When cubic beryllium telluride (BeTe) in F-43m (under (111)[1-10] shear, all other stress components relaxed) is calculated with r2SCAN meta-GGA, the d(Be–Te) of the most stretched bond at shear strain γ = 0% is 2.452 Å, the d(Be–Te) of the most stretched bond at shear strain γ = 1.4% is 2.452 Å, the d(Be–Te) of the most stretched bond at shear strain γ = 3.5% is 2.454 Å, the d(Be–Te) of the most stretched bond at shear strain γ = 7% is 2.459 Å, the d(Be–Te) of the most stretched bond at shear strain γ = 10.5% is 2.467 Å and the d(Be–Te) of the most stretched bond at shear strain γ = 14% is 2.478 Å.